Task: estimate the r2SCAN+U result for the (0001) facet of NiSb₃(PO₄)₆ (space group R3) (Sb-terminated, with 3 O beneath, from the bulk band edges).
Answer: ionisation energy 7.78 eV

Task: estimate the hybrid DFT (HSE06) result for the (10-10) surface of Nd(ClO4)3 (space group P63/m) (ending in half a plane of O over half a plane of O and Cl, from the bulk band edges) (remark: 4f levels left out).
Answer: ionisation energy 10.22 eV

Task: estimate the DFT (r2SCAN) result for the (01-15) surface of delafossite CuInO2 (space group R-3m) (ending in half a plane of Cu over InO2, from the bulk band edges).
Answer: ionisation energy 4.76 eV

Task: estimate the hybrid DFT (HSE06) result for the (112̄0) facet of Cu₃TaTe₃Se (space group R3m) (Te-terminated, with a half-occupied layer of Cu and CuTaTeSe beneath, from the bulk band edges).
Answer: ionisation energy 4.83 eV

Q: What does r2SCAN+U give for the (111̄) facet of MnO(SO₄) (space group C2/c) (O-terminated, with Mn beneath, from the bulk band edges)?
A: The ionisation energy is 7.26 eV.

Q: What does hybrid DFT (HSE06) give for the (101) surface of beta-SnF2 (space group P212121) (ending in Sn over F, from the bulk band edges)?
A: The ionisation energy is 6.18 eV.

Task: estimate the hybrid DFT (HSE06) result for the (010) facet of cesium europium bromide CsEuBr₃ (space group Pnma) (Br-terminated, with Eu beneath, from the bulk band edges).
Answer: ionisation energy 4.74 eV

Q: What does hybrid DFT (HSE06) give for the (101̄1) facet of hexagonal La(OH)₃ (terminated by a half-occupied layer of H, with O, a half-occupied layer of H and O beneath, from the bulk band edges)?
A: The ionisation energy is 6.14 eV.